Relaxed structures from a DFT study of these cases:
- N on Si's site with added H near the interface of SiO2 on Si(001) (model 3)
- N on Si's site near the interface of SiO2 on Si(001) (model 3)

They can include metastable forms and reference structures, such as a clean host or a free molecule. Learned potentials proposed many of the starting structures, and made any amorphous part.

A periodic cell (H7NO69Si132, charge +2), relaxed in r2SCAN:
209
Lattice="10.8886 0 0 0 10.8886 0 0.5359 0.1607 30.0152" pbc="T T T"
O 2.804 8.158 0.141
O 8.32 2.673 0.224
Si 1.651 7.07 0.594
Si 3.917 9.286 0.605
Si 1.278 1.227 0.701
Si 4.373 4.076 0.662
Si 7.443 7.333 0.726
Si 9.122 9.055 0.711
Si 7.241 1.544 0.759
Si 9.447 3.728 0.806
Si 2.794 5.379 1.843
Si 8.324 5.476 1.919
Si 0.075 8.173 1.94
Si 5.57 8.167 1.895
Si 5.671 2.735 2.05
Si 2.827 10.882 1.955
Si 8.289 10.803 2.059
Si 0.044 2.569 2.153
Si 4.217 6.726 3.221
Si 4.226 1.339 3.302
Si 1.475 4.041 3.295
Si 9.706 6.743 3.334
Si 1.448 9.523 3.314
Si 6.991 4.128 3.362
Si 6.83 9.518 3.362
Si 9.625 1.213 3.479
Si 2.849 2.691 4.648
Si 2.847 8.106 4.59
Si 8.264 8.114 4.634
Si 8.29 2.687 4.711
Si 0.147 5.384 4.695
Si 5.556 5.428 4.669
Si 5.526 10.875 4.724
Si 0.138 10.798 4.776
Si 1.5 1.327 6.038
Si 4.208 4.049 6.01
Si 9.674 4.02 6.05
Si 1.514 6.763 6.008
Si 6.92 6.77 6.03
Si 9.615 9.438 6.043
Si 4.171 9.46 6.014
Si 6.912 1.338 6.054
Si 0.135 2.66 7.405
Si 5.557 2.7 7.38
Si 2.86 5.404 7.376
Si 8.283 5.38 7.365
Si 5.55 8.123 7.384
Si 11.002 8.091 7.358
Si 2.832 10.827 7.375
Si 8.277 10.834 7.384
Si 4.203 1.317 8.695
Si 9.645 1.291 8.749
Si 1.511 4.025 8.729
Si 6.928 4.034 8.745
Si 9.656 6.727 8.708
Si 1.452 9.466 8.712
Si 6.916 9.475 8.744
Si 4.207 6.754 8.76
Si 11.023 5.377 10.05
Si 8.273 2.648 10.096
Si 2.878 2.663 10.076
Si 5.582 5.39 10.111
Si 2.799 8.12 10.079
Si 8.286 8.069 10.059
Si 11.003 10.807 10.097
Si 5.548 10.872 10.055
Si 1.508 1.294 11.409
Si 9.664 4.031 11.398
Si 1.47 6.711 11.437
Si 9.639 9.411 11.423
Si 4.162 9.529 11.377
Si 6.881 1.307 11.461
Si 4.24 4.002 11.458
Si 6.947 6.743 11.473
Si 11.075 2.7 12.707
Si 5.524 8.188 12.686
Si 8.208 10.726 12.723
Si 8.324 5.329 12.814
Si 2.879 5.376 12.771
Si 10.945 8.01 12.803
Si 2.871 10.89 12.823
Si 5.571 2.672 12.889
Si 9.568 1.322 13.892
Si 4.277 6.781 14.047
Si 1.525 4.027 14.133
Si 1.585 9.289 14.054
Si 6.986 4.012 14.248
Si 6.815 9.467 14.164
Si 4.197 1.341 14.295
Si 9.61 6.675 14.263
Si 11.09 10.857 14.92
Si 5.943 5.814 15.411
Si 7.755 7.674 15.398
Si 8.386 2.507 15.511
Si 2.941 8.051 15.517
Si 3.025 2.929 15.602
Si 11.06 5.3 15.557
Si 5.532 10.845 15.653
O 0.497 0.39 16.443
Si 4.293 4.656 16.735
Si 10.062 3.551 16.764
Si 1.788 6.477 16.811
O 2.233 2.263 16.926
Si 7.207 1.032 16.962
Si 4.281 9.325 16.96
Si 0.696 1.834 17.253
O 3.037 5.545 17.342
Si 8.132 8.825 17.424
O 7.968 10.471 17.468
H 3.341 10.131 17.796
H 10.279 9.683 17.888
O 4.998 3.877 17.965
O 9.841 8.815 17.983
H 9.569 3.948 18.105
O 1.054 7.132 18.14
O 6.959 2.147 18.172
N 7.248 7.865 18.571
O 0.351 1.272 18.715
O 7.281 4.926 18.731
Si 6.345 3.554 18.79
Si 5.627 8.513 18.759
O 9.465 6.481 18.937
Si 10.642 7.569 18.942
Si 7.856 6.36 19.299
O 5.787 10.016 19.377
O 4.91 7.532 19.833
Si 10.939 1.365 20.3
O 5.912 3.259 20.303
O 11.046 8.298 20.29
O 9.336 1.321 20.601
O 4.6 0.984 20.847
O 0.712 2.741 20.765
O 3.32 3.229 20.936
O 7.743 6.381 20.895
Si 5.566 10.593 20.881
O 0.672 10.874 20.906
Si 4.754 2.558 21.209
O 6.997 0.203 21.417
Si 4.637 7.796 21.431
Si 10.856 9.496 21.396
O 1.6 5.105 21.527
O 9.257 9.754 21.485
Si 1.864 3.488 21.619
Si 8.572 0.335 21.662
O 3.106 7.375 21.7
O 4.913 9.371 21.729
O 5.636 6.892 22.311
Si 7.113 6.23 22.388
Si 2.387 6.15 22.488
O 5.254 2.715 22.73
O 7.067 4.668 22.797
O 0.607 9.067 22.778
O 8.82 0.885 23.143
O 1.718 2.842 23.08
O 3.544 5.273 23.194
O 7.985 7.071 23.445
O 1.412 6.746 23.614
Si 6.258 3.561 23.676
H 2.14 3.231 23.858
Si 0.735 8.133 24.091
O 7.226 2.526 24.437
Si 8.09 1.162 24.56
Si 3.95 5.094 24.748
O 10.186 7.786 24.681
O 5.385 4.364 24.771
Si 8.696 7.25 24.893
O 7.158 10.764 24.924
O 1.608 8.912 25.172
O 2.77 4.136 25.321
O 4.016 6.537 25.444
O 9.28 1.383 25.62
O 8.709 5.793 25.604
O 5.434 8.787 25.738
O 7.964 8.369 25.799
Si 6.861 9.54 25.962
O 0.728 2.656 26.149
H 3.021 10.746 26.151
Si 4.541 7.651 26.497
Si 2.258 9.55 26.512
Si 1.998 3.537 26.616
Si 10.147 2.206 26.7
O 9.352 3.579 27.044
Si 8.938 5.146 27.073
O 3.259 8.411 27.127
O 3.054 2.597 27.389
O 6.889 10.196 27.44
O 5.191 4.174 27.464
O 1.575 4.796 27.521
O 5.413 6.845 27.607
O 1.088 9.954 27.554
O 5.34 1.46 27.739
O 10.121 6.011 27.792
O 10.374 1.189 27.943
O 7.555 5.277 27.882
Si 4.511 2.812 28.046
Si 5.98 5.427 28.153
Si 6.103 0.24 28.495
Si 0.565 5.497 28.564
Si 11.015 10.731 28.594
O 9.894 9.695 29.152
O 1.378 6.69 29.283
H 7.691 7.264 29.308
O 5.042 10.193 29.286
O 7.172 0.916 29.487
O 4.378 3.074 29.639
O 10.963 4.375 29.612
H 2.311 2.298 29.686
O 5.735 5.331 29.758
O 0.932 0.244 29.937

A periodic cell (H7NO69Si132, charge +1, net moment 1 μB), relaxed in r2SCAN:
209
Lattice="10.8886 0 0 0 10.8886 0 0.5359 0.1607 30.0152" pbc="T T T"
O 2.809 8.198 0.139
O 8.323 2.711 0.241
Si 1.657 7.113 0.609
Si 3.924 9.324 0.614
Si 1.284 1.289 0.722
Si 4.4 4.109 0.675
Si 7.454 7.375 0.746
Si 9.138 9.095 0.732
Si 7.251 1.581 0.789
Si 9.442 3.772 0.833
Si 2.81 5.416 1.846
Si 8.328 5.52 1.947
Si 5.577 8.21 1.91
Si 2.832 0.036 1.962
Si 0.089 8.213 1.962
Si 5.683 2.773 2.077
Si 8.303 10.842 2.081
Si 0.048 2.619 2.176
Si 4.227 6.765 3.236
Si 4.232 1.377 3.32
Si 1.49 4.086 3.312
Si 1.461 9.566 3.332
Si 7 4.168 3.391
Si 9.718 6.784 3.357
Si 6.84 9.558 3.381
Si 9.636 1.256 3.502
Si 2.858 8.145 4.609
Si 5.535 0.026 4.742
Si 2.859 2.732 4.668
Si 8.3 2.726 4.738
Si 0.162 5.425 4.717
Si 5.562 5.47 4.692
Si 8.275 8.156 4.657
Si 0.15 10.839 4.795
Si 4.217 4.089 6.035
Si 1.525 6.804 6.032
Si 4.181 9.499 6.033
Si 1.51 1.367 6.059
Si 6.921 1.376 6.078
Si 9.687 4.059 6.071
Si 6.931 6.812 6.05
Si 9.63 9.479 6.066
Si 0.146 2.699 7.43
Si 5.564 2.737 7.406
Si 2.87 5.443 7.403
Si 8.296 5.422 7.385
Si 11.012 8.128 7.386
Si 5.563 8.166 7.405
Si 2.841 10.867 7.394
Si 8.29 10.872 7.407
Si 4.21 1.352 8.721
Si 9.667 6.761 8.738
Si 1.461 9.509 8.737
Si 9.657 1.329 8.774
Si 1.519 4.064 8.755
Si 6.943 4.074 8.763
Si 4.219 6.8 8.783
Si 6.929 9.515 8.767
Si 2.875 2.691 10.102
Si 8.289 2.693 10.12
Si 5.597 5.431 10.126
Si 11.029 5.407 10.086
Si 8.299 8.109 10.084
Si 2.815 8.17 10.102
Si 11.011 10.845 10.127
Si 5.561 10.91 10.078
Si 1.513 1.327 11.45
Si 9.686 4.047 11.444
Si 4.174 9.581 11.41
Si 6.9 1.345 11.477
Si 4.249 4.038 11.461
Si 1.477 6.765 11.451
Si 6.966 6.773 11.496
Si 9.644 9.448 11.453
Si 5.538 8.222 12.698
Si 11.052 2.684 12.776
Si 2.887 5.415 12.765
Si 8.348 5.364 12.846
Si 10.974 8.068 12.83
Si 8.233 10.79 12.753
Si 5.587 2.721 12.894
Si 2.865 10.912 12.86
Si 9.626 1.269 14.001
Si 4.284 6.811 14.047
Si 1.526 4.069 14.117
Si 1.512 9.425 14.098
Si 6.84 9.5 14.159
Si 4.196 1.407 14.29
Si 6.994 4.047 14.271
Si 9.628 6.734 14.279
Si 10.806 10.61 15.268
Si 5.977 5.884 15.419
Si 7.795 7.748 15.435
Si 2.879 8.08 15.446
Si 8.379 2.515 15.517
Si 3.043 3.028 15.596
Si 11.073 5.332 15.558
Si 5.55 10.9 15.615
O 0.633 0.472 16.527
Si 10.063 3.575 16.741
Si 4.314 4.747 16.723
Si 1.788 6.53 16.823
Si 4.244 9.367 16.835
Si 7.206 1.029 16.982
O 2.282 2.428 16.957
Si 0.756 1.921 17.249
O 3.118 5.701 17.413
Si 8.268 8.854 17.486
O 7.875 10.472 17.554
H 3.369 10.109 17.793
O 4.965 3.938 17.977
H 9.575 3.985 18.079
O 9.796 8.77 18.056
O 6.889 2.132 18.199
O 1.045 7.138 18.156
Si 5.654 8.524 18.547
N 7.221 7.822 18.572
O 0.474 1.573 18.789
Si 6.289 3.538 18.8
O 7.24 4.894 18.802
O 9.473 6.378 18.939
Si 10.565 7.59 18.879
H 4.037 6.894 19.221
Si 7.883 6.328 19.289
O 5.68 9.918 19.368
O 4.696 7.477 19.653
Si 10.912 1.282 20.288
O 5.803 3.222 20.305
O 11 8.12 20.34
O 9.293 1.153 20.52
O 0.652 10.734 20.729
O 4.608 0.892 20.912
O 7.784 6.386 20.904
Si 5.539 10.485 20.87
O 3.225 3.074 21.003
O 0.58 2.529 21.122
Si 4.702 2.482 21.237
Si 10.88 9.387 21.341
Si 4.511 7.689 21.394
O 6.991 10.868 21.419
Si 8.568 0.215 21.642
O 3.004 7.193 21.569
O 9.297 9.656 21.599
O 1.512 4.919 21.673
O 4.82 9.235 21.659
Si 1.812 3.304 21.79
O 5.557 6.738 22.105
Si 7.074 6.176 22.334
Si 2.312 6.034 22.511
O 7.055 4.616 22.746
O 0.746 9.073 22.72
O 5.229 2.674 22.75
O 8.767 0.899 23.079
O 3.541 5.267 23.217
O 1.857 2.714 23.281
O 7.736 7.066 23.494
O 1.405 6.729 23.63
Si 6.251 3.536 23.662
H 2.293 3.182 24.002
Si 0.691 8.128 24.025
O 7.227 2.527 24.442
O 10.067 7.797 24.406
Si 8.117 1.177 24.529
O 5.408 4.376 24.756
Si 3.983 5.122 24.765
Si 8.627 7.26 24.838
O 7.208 10.777 24.944
O 1.441 8.838 25.237
O 2.808 4.197 25.388
O 4.085 6.587 25.406
O 9.343 1.43 25.542
O 8.74 5.815 25.565
O 7.994 8.381 25.816
O 5.464 8.834 25.77
Si 6.903 9.567 25.992
H 2.945 10.708 26.006
O 0.754 2.711 26.188
Si 4.558 7.69 26.498
Si 2.202 9.539 26.483
Si 10.158 2.239 26.676
Si 2.03 3.573 26.669
O 9.339 3.601 27.013
Si 8.956 5.178 27.042
O 3.246 8.431 27.084
O 3.088 2.611 27.407
O 5.22 4.199 27.463
O 6.937 10.225 27.466
O 1.625 4.822 27.591
O 5.401 6.872 27.619
O 1.111 10.005 27.578
O 5.377 1.484 27.738
O 10.156 6.029 27.746
O 7.573 5.341 27.847
O 10.347 1.204 27.909
Si 4.55 2.834 28.056
Si 6 5.459 28.155
Si 6.13 0.266 28.514
Si 0.571 5.538 28.584
Si 11.016 10.779 28.601
O 9.911 9.732 29.168
O 1.361 6.745 29.3
H 7.713 7.301 29.326
O 5.058 10.216 29.283
O 7.182 0.95 29.514
O 4.422 3.098 29.646
O 10.936 4.426 29.621
H 2.332 2.372 29.722
O 5.772 5.352 29.758
O 0.925 0.335 29.928

A periodic cell (H7NO69Si132, charge +1, net moment 1 μB), relaxed in r2SCAN:
209
Lattice="10.8886 0 0 0 10.8886 0 0.5359 0.1607 30.0152" pbc="T T T"
O 2.812 8.196 0.145
O 8.323 2.709 0.242
Si 1.66 7.112 0.616
Si 3.928 9.322 0.615
Si 1.289 1.277 0.719
Si 4.399 4.108 0.682
Si 7.457 7.372 0.747
Si 9.14 9.094 0.733
Si 7.25 1.579 0.788
Si 9.446 3.765 0.835
Si 2.808 5.412 1.852
Si 8.33 5.515 1.946
Si 5.578 8.204 1.91
Si 2.836 0.031 1.966
Si 0.09 8.212 1.966
Si 5.684 2.77 2.08
Si 8.3 10.839 2.082
Si 0.045 2.603 2.175
Si 4.226 6.761 3.238
Si 4.233 1.373 3.322
Si 1.485 4.076 3.309
Si 1.462 9.563 3.335
Si 7.001 4.165 3.392
Si 9.717 6.78 3.356
Si 6.838 9.553 3.381
Si 9.632 1.249 3.506
Si 2.856 8.139 4.611
Si 2.855 2.725 4.667
Si 8.297 2.721 4.74
Si 0.158 5.417 4.714
Si 5.56 5.464 4.692
Si 8.272 8.15 4.655
Si 5.533 10.908 4.743
Si 0.147 10.833 4.797
Si 4.213 4.082 6.032
Si 1.52 6.796 6.03
Si 4.178 9.494 6.036
Si 1.507 1.363 6.06
Si 6.917 1.37 6.078
Si 9.684 4.055 6.073
Si 6.928 6.807 6.05
Si 9.625 9.471 6.064
Si 0.142 2.694 7.43
Si 5.557 2.73 7.403
Si 2.863 5.433 7.399
Si 8.29 5.418 7.386
Si 11.006 8.12 7.383
Si 5.559 8.158 7.406
Si 2.836 10.861 7.396
Si 8.285 10.864 7.405
Si 4.203 1.347 8.722
Si 9.659 6.759 8.74
Si 1.453 9.501 8.733
Si 9.652 1.321 8.77
Si 1.514 4.059 8.757
Si 6.936 4.066 8.759
Si 4.211 6.789 8.777
Si 6.924 9.508 8.768
Si 2.868 2.684 10.105
Si 8.28 2.682 10.111
Si 5.586 5.421 10.121
Si 11.022 5.404 10.085
Si 8.293 8.107 10.09
Si 2.805 8.157 10.094
Si 11.004 10.836 10.123
Si 5.553 10.9 10.076
Si 1.507 1.312 11.449
Si 9.675 4.038 11.431
Si 4.161 9.566 11.399
Si 6.894 1.336 11.472
Si 4.243 4.032 11.464
Si 1.467 6.763 11.453
Si 6.949 6.767 11.489
Si 9.639 9.45 11.461
Si 5.521 8.214 12.695
Si 11.04 2.674 12.762
Si 2.88 5.415 12.763
Si 8.33 5.351 12.825
Si 10.975 8.074 12.84
Si 8.222 10.789 12.762
Si 5.578 2.701 12.89
Si 2.856 10.885 12.855
Si 9.619 1.274 14.009
Si 1.525 4.046 14.096
Si 4.261 6.817 14.056
Si 1.514 9.419 14.133
Si 9.6 6.731 14.248
Si 6.818 9.495 14.158
Si 4.201 1.36 14.276
Si 6.978 4.043 14.255
Si 10.778 10.6 15.273
Si 5.948 5.862 15.407
Si 7.759 7.724 15.409
Si 8.348 2.517 15.521
Si 11.063 5.342 15.501
Si 2.896 8.094 15.496
Si 3.036 2.966 15.557
Si 5.529 10.863 15.645
O 0.498 0.423 16.612
Si 10.083 3.571 16.683
Si 4.295 4.679 16.686
Si 1.788 6.487 16.784
O 2.261 2.336 16.898
Si 4.271 9.333 16.935
Si 7.199 1.01 16.988
Si 0.737 1.892 17.258
O 3.037 5.556 17.311
Si 8.231 8.835 17.442
O 7.916 10.463 17.526
H 3.36 10.128 17.815
O 4.966 3.873 17.93
O 9.78 8.687 17.986
H 9.643 4.013 18.065
O 6.914 2.115 18.215
O 1.015 7.02 18.157
H 9.737 5.412 18.593
N 7.242 7.831 18.555
Si 5.623 8.496 18.713
O 0.471 1.647 18.816
Si 6.268 3.51 18.79
O 7.229 4.885 18.775
Si 10.614 7.629 18.85
O 9.451 6.304 18.938
Si 7.715 6.348 19.305
O 5.775 9.974 19.393
O 4.907 7.489 19.785
Si 10.909 1.336 20.315
O 5.797 3.248 20.301
O 10.944 8.143 20.317
O 9.29 1.225 20.545
O 0.621 10.761 20.723
O 4.587 0.929 20.889
O 7.743 6.39 20.902
Si 5.539 10.528 20.895
O 3.222 3.115 21.009
O 0.583 2.584 21.14
Si 4.692 2.507 21.237
Si 10.829 9.423 21.334
Si 4.59 7.732 21.373
O 9.243 9.694 21.537
O 6.968 10.999 21.469
O 3.067 7.262 21.622
Si 8.55 0.274 21.652
O 1.532 4.986 21.67
O 4.843 9.303 21.712
Si 1.819 3.37 21.802
O 5.592 6.839 22.268
Si 7.078 6.219 22.384
Si 2.365 6.094 22.508
O 5.235 2.701 22.744
O 0.667 9.073 22.707
O 7.062 4.651 22.771
O 8.822 0.889 23.11
O 3.55 5.264 23.224
O 1.845 2.773 23.29
O 7.903 7.074 23.465
O 1.437 6.767 23.634
Si 6.257 3.552 23.664
H 2.286 3.231 24.014
Si 0.735 8.164 24.04
O 7.24 2.529 24.422
Si 8.127 1.18 24.538
O 10.154 7.829 24.564
O 5.414 4.371 24.773
Si 3.99 5.124 24.77
Si 8.689 7.273 24.87
O 7.21 10.782 24.945
O 1.557 8.948 25.16
O 2.816 4.198 25.398
O 4.087 6.582 25.424
O 9.332 1.436 25.574
O 8.755 5.821 25.589
O 7.986 8.382 25.815
O 5.46 8.839 25.777
Si 6.9 9.57 25.989
H 3.008 10.765 26.116
O 0.753 2.714 26.194
Si 4.558 7.693 26.505
Si 2.239 9.575 26.488
Si 10.161 2.245 26.695
Si 2.028 3.579 26.672
O 9.347 3.607 27.041
Si 8.956 5.181 27.065
O 3.245 8.434 27.092
O 3.079 2.617 27.424
O 5.212 4.205 27.476
O 1.088 9.989 27.546
O 6.936 10.231 27.464
O 1.615 4.832 27.587
O 5.401 6.881 27.634
O 5.372 1.488 27.743
O 10.145 6.036 27.784
O 10.36 1.211 27.928
O 7.566 5.339 27.858
Si 4.545 2.838 28.064
Si 5.994 5.465 28.164
Si 6.128 0.268 28.513
Si 0.572 5.538 28.595
Si 11.024 10.77 28.594
O 9.916 9.733 29.172
O 1.365 6.743 29.311
H 7.715 7.301 29.326
O 5.058 10.217 29.285
O 7.18 0.949 29.515
O 10.952 4.418 29.634
H 2.334 2.373 29.732
O 4.424 3.096 29.656
O 5.768 5.356 29.769
O 0.961 0.308 29.913

A periodic cell (H7NO69Si132, charge +1, net moment 1 μB), relaxed in r2SCAN:
209
Lattice="10.8886 0 0 0 10.8886 0 0.5359 0.1607 30.0152" pbc="T T T"
O 2.806 8.195 0.14
O 8.317 2.708 0.238
Si 1.654 7.11 0.61
Si 3.922 9.321 0.61
Si 1.281 1.274 0.716
Si 4.388 4.106 0.677
Si 7.448 7.369 0.745
Si 9.131 9.089 0.731
Si 7.244 1.577 0.783
Si 9.438 3.765 0.831
Si 2.801 5.412 1.849
Si 8.321 5.513 1.944
Si 5.571 8.204 1.907
Si 2.831 0.03 1.961
Si 0.083 8.209 1.961
Si 5.675 2.767 2.072
Si 8.294 10.837 2.077
Si 0.042 2.607 2.17
Si 4.22 6.76 3.234
Si 4.227 1.37 3.319
Si 1.48 4.077 3.307
Si 1.456 9.561 3.329
Si 6.992 4.161 3.387
Si 9.711 6.777 3.353
Si 6.833 9.552 3.377
Si 9.628 1.248 3.498
Si 2.85 8.138 4.606
Si 2.85 2.724 4.663
Si 8.292 2.718 4.733
Si 0.152 5.415 4.712
Si 5.554 5.462 4.687
Si 8.267 8.148 4.651
Si 5.527 10.906 4.74
Si 0.141 10.831 4.79
Si 4.208 4.08 6.028
Si 1.516 6.795 6.026
Si 6.923 6.804 6.045
Si 4.173 9.492 6.031
Si 1.501 1.359 6.054
Si 6.913 1.368 6.073
Si 9.678 4.051 6.068
Si 9.62 9.47 6.06
Si 0.137 2.69 7.425
Si 5.554 2.729 7.398
Si 2.859 5.432 7.396
Si 8.285 5.414 7.38
Si 11.002 8.119 7.378
Si 5.554 8.155 7.401
Si 2.831 10.859 7.39
Si 8.28 10.862 7.401
Si 4.199 1.345 8.715
Si 9.657 6.753 8.731
Si 1.449 9.499 8.728
Si 9.647 1.319 8.767
Si 1.509 4.055 8.751
Si 6.932 4.065 8.755
Si 4.207 6.787 8.774
Si 6.92 9.505 8.762
Si 2.866 2.683 10.099
Si 8.278 2.683 10.108
Si 5.582 5.418 10.12
Si 11.018 5.398 10.079
Si 8.289 8.1 10.08
Si 2.801 8.155 10.091
Si 11 10.834 10.119
Si 5.547 10.899 10.069
Si 1.502 1.315 11.441
Si 9.673 4.038 11.432
Si 1.466 6.753 11.445
Si 9.637 9.438 11.449
Si 4.157 9.567 11.395
Si 6.888 1.337 11.464
Si 4.238 4.029 11.463
Si 6.949 6.763 11.486
Si 5.519 8.211 12.685
Si 8.22 10.784 12.739
Si 11.044 2.678 12.762
Si 2.874 5.409 12.765
Si 8.328 5.351 12.831
Si 10.968 8.056 12.829
Si 2.847 10.888 12.848
Si 5.576 2.701 12.889
Si 9.619 1.261 13.982
Si 4.266 6.814 14.047
Si 1.514 4.056 14.112
Si 1.506 9.408 14.108
Si 6.824 9.493 14.139
Si 4.183 1.371 14.273
Si 6.977 4.038 14.262
Si 9.608 6.72 14.259
Si 10.784 10.599 15.254
Si 5.951 5.869 15.409
Si 7.771 7.738 15.402
Si 8.392 2.52 15.501
Si 11.051 5.33 15.538
Si 2.878 8.077 15.475
Si 3.038 2.988 15.571
Si 5.531 10.867 15.615
O 0.588 0.452 16.528
Si 10.07 3.57 16.74
Si 4.288 4.708 16.7
Si 1.763 6.509 16.81
Si 7.188 1.047 16.939
O 2.281 2.377 16.929
Si 4.264 9.329 16.896
Si 0.751 1.901 17.241
O 3.037 5.591 17.325
Si 8.24 8.81 17.46
O 7.753 10.448 17.67
O 4.967 3.91 17.943
H 3.413 10.092 17.861
O 9.771 8.761 18.017
H 9.577 3.974 18.078
O 1.02 7.13 18.131
O 6.87 2.108 18.19
N 7.232 7.783 18.536
Si 5.613 8.347 18.609
O 0.476 1.549 18.781
Si 6.292 3.545 18.773
O 7.268 4.874 18.753
Si 10.56 7.601 18.865
H 6.671 10.358 18.882
O 9.481 6.381 18.969
Si 7.886 6.304 19.286
O 5.891 9.954 19.383
O 4.82 7.531 19.749
Si 10.934 1.335 20.298
O 5.828 3.258 20.289
O 11.002 8.187 20.3
O 9.312 1.228 20.547
O 4.624 0.942 20.831
O 0.655 10.794 20.786
O 7.732 6.362 20.89
Si 5.567 10.558 20.947
O 3.24 3.123 20.98
O 0.603 2.622 21.063
Si 4.712 2.533 21.209
Si 10.872 9.423 21.334
Si 4.568 7.729 21.352
O 7.013 10.996 21.445
O 1.551 5.002 21.648
O 3.051 7.293 21.64
O 9.278 9.699 21.553
Si 8.606 0.278 21.667
O 4.845 9.315 21.65
Si 1.827 3.388 21.76
O 5.587 6.854 22.226
Si 7.071 6.211 22.355
Si 2.359 6.104 22.509
O 5.242 2.672 22.725
O 0.689 9.071 22.722
O 7.026 4.651 22.775
O 8.825 0.901 23.123
O 1.844 2.772 23.241
O 3.558 5.279 23.213
O 7.865 7.068 23.462
O 1.431 6.752 23.646
Si 6.24 3.541 23.663
H 2.249 3.236 23.983
Si 0.721 8.15 24.044
O 7.227 2.525 24.424
Si 8.116 1.179 24.549
O 10.131 7.812 24.536
O 5.377 4.332 24.774
Si 3.973 5.118 24.764
Si 8.667 7.263 24.856
O 7.197 10.776 24.931
O 1.524 8.918 25.189
O 2.778 4.207 25.375
O 4.089 6.57 25.427
O 9.313 1.428 25.593
O 8.734 5.814 25.583
O 7.978 8.379 25.806
O 5.451 8.834 25.769
Si 6.892 9.565 25.983
H 2.995 10.745 26.099
O 0.741 2.707 26.189
Si 4.555 7.686 26.505
Si 2.229 9.562 26.496
Si 10.153 2.242 26.704
Si 2.016 3.578 26.66
O 9.341 3.607 27.042
Si 8.95 5.182 27.061
O 3.244 8.425 27.096
O 3.082 2.621 27.396
O 5.212 4.207 27.472
O 6.927 10.232 27.454
O 1.608 4.823 27.586
O 5.405 6.882 27.633
O 1.095 9.992 27.565
O 5.367 1.489 27.74
O 10.144 6.038 27.768
O 10.359 1.21 27.937
O 7.566 5.338 27.865
Si 4.539 2.841 28.055
Si 5.994 5.465 28.165
Si 6.122 0.268 28.507
Si 0.566 5.538 28.588
Si 11.017 10.766 28.604
O 9.905 9.726 29.167
O 1.362 6.742 29.302
H 7.706 7.3 29.324
O 5.053 10.215 29.28
O 7.178 0.947 29.507
O 4.404 3.101 29.646
O 10.938 4.423 29.627
H 2.317 2.353 29.708
O 5.761 5.354 29.768
O 0.937 0.3 29.933
